DFT results

Calculations on chalcopyrite silver gallium selenide (constrained to the NaGaSe2 lattice) with r2SCAN meta-GGA yield a hole eff. mass (directional harmonic avg.) of 0.233 m0.

Calculations on ordered Sn0.25Si0.75O2 in P3m1, no. 156 with DFT (PBE) yield a hole eff. mass (directional harmonic avg.) of 2.165 m0.

Calculations on Pb2ZrSnO6 in P4/mmm, no. 123 with r2SCAN+rVV10 (remark: doubtful) yield a hole eff. mass (directional harmonic avg.) of 1.596 m0.

Calculations on ordered MoS1.25Se0.75 in Pm, no. 6 (under biaxial strain of -1.6% in the (001) plane) with GFN1-xTB (tight binding) (remark: doubtful) yield a hole eff. mass (directional harmonic avg.) of 2.236 m0.

With revPBE, we obtain for CaCdF4 in P4/mmm (+0.8% biaxial strain in the (100) plane) a hole eff. mass (directional harmonic avg.) of 2.054 m0.

Calculations on ordered AlSb0.25As0.75 in P-43m, no. 215 with DFT (PBE) yield a hole eff. mass (directional harmonic avg.) of 0.193 m0, a VRH shear modulus G of 37.30 GPa, a Hill-averaged Young's modulus of 92.97 GPa, an elastic constant C11 of 96.12 GPa and an elastic constant C12 of 43.56 GPa.

Calculations on CaBaSn2O6 in P4/mmm, no. 123 with MS2 (remark: doubtful) yield a hole eff. mass (directional harmonic avg.) of 1.688 m0.

Calculations on ordered MoS1.5Se0.5 in P3m1, no. 156 with PBE+D2 yield a hole eff. mass (directional harmonic avg.) of 0.778 m0.

With DFT (PBEsol), we obtain for gallium niobate in Pmc21, no. 26 (under +2.25% shear between [100] and [010]) a hole eff. mass (directional harmonic avg.) of 3.759 m0, a strain energy per atom of 0.846 meV per atom and a stress in shear of 0.786 GPa.

Calculations on MgPbO2 in P4mm, no. 99 with LDA (VWN) yield a hole eff. mass (directional harmonic avg.) of 1.139 m0.

With GFN1-xTB (tight binding), we obtain for SnSi5C6 in P3m1, no. 156 (under uniaxial strain of -3% in the [1-100] direction) a hole eff. mass (directional harmonic avg.) of 1.121 m0, a strain energy per atom of 11.67 meV per atom and a σ (uniaxial, tension positive) of -10.75 GPa.

With r2SCAN meta-GGA, we obtain for Hf2N2S in P-3m1, no. 164 a hole eff. mass (directional harmonic avg.) of 0.430 m0, a VRH shear modulus G of 90.07 GPa, a Hill-averaged Young's modulus of 232.0 GPa, an elastic constant C11 of 316.7 GPa and an elastic constant C12 of 156.6 GPa.